Computed values

Crystal  Space group  Case  Method  Result
Sc2SbBi  Pbcm  (010) surface, 7.2 Å film  v2-sregTM  density of states within about 0.2 eV of the Fermi level 0.155 states/eV per atom
GdLa₂O₃  P-3m1  (10-10) face, film 12.2 angstroms in thickness  DFT-PBEsol  density of states within about 0.2 eV of the Fermi level 0.527 states/eV per atom; spin polarisation near the Fermi level -18.91 %
Ag₃Te  P6₃/mmc  -  DFT (LDA)  density of states within about 0.2 eV of the Fermi level 0.213 states/eV per atom
SrAu₂ZnSn  I-4m2  -  HISS  density of states within about 0.2 eV of the Fermi level 0.400 states/eV per atom
Ru₅Ni₂  R-3m  (11-20) face, film 5.3 angstroms in thickness  HSE03  density of states within about 0.2 eV of the Fermi level 0.914 states/eV per atom
BaPd₄Ge₄  I4/m  (101) face, film 8.3 angstroms in thickness  optB86b-vdW  density of states within about 0.2 eV of the Fermi level 0.412 states/eV per atom
TiNiAg  I4mm  (110) face, film 13.4 angstroms in thickness  DFT-PBEsol  density of states within about 0.2 eV of the Fermi level 0.607 states/eV per atom
Pt₂PdB  Cmcm  (100) face, film 5.1 angstroms in thickness  DFT-r2SCAN  density of states within about 0.2 eV of the Fermi level 0.446 states/eV per atom